1. GeSi5N8 (Pm, #6), boron-for-silicon substitution (BSi) (site 1 of 5), 1 in 10: GGA-PBE (remark: doubtful) net spin magnetisation per cell 0.441 μB, largest atomic spin magnetic moment 0.186 μB
2. Sn3SeTe2 (P-3m1, #164), bromine-for-selenium substitution (BrSe), 1 in 4: GGA-PBEsol a-axis lattice constant 4.418 Å, lattice parameter c 10.67 Å, mean dopant–neighbour distance over the 6 closest atoms 3.122 Å, change in average atomic volume 1.895 %